At the r2SCAN+rVV10 level, TaCl₅ adsorption on Ge(100)-2×1 with a single Cl on each atom of every dimer (adsorbed without dissociation, 0.78/nm²) shows a shortest bond from adsorbate Ta to surface Cl of 2.84 Å and a largest change in Ta-Cl bond length on adsorption of 0.062 Å.